Calculated properties

Q: What does r²SCAN+rVV10 give for the reaction C4H9S* → C4H9* + S* at a full inhibitor layer of butanethiol (bound by BuSH → C4H9S* + ½ H2; 5.4 per nm²) on bare (111) face of platinum (surface cell area 1.67 nm²) (remark: the reference surface relaxed to a lower form)?
A: The Bader charge on the reacting Pt atom in the transition state is 0.07 e, the Bader charge on the reacting C atom in the transition state is -0.09 e and the Bader charge on the reacting S atom in the transition state is -0.12 e.